Computed values

B3LYP-D4/C-PCM with 12 explicit outer waters run on [Co(NH3)2(H2O)4]³⁺ in aqueous solution, S = 0 state in an octahedral environment finished: ⟨r(Co–NH₃)⟩ = 1.935 Å, ⟨r(Co–OH2)⟩ = 1.946 Å, number of H-bonds donated by the solute to the outer waters = 12, number of hydrogen bonds donated to the solute by outer-shell water molecules = 2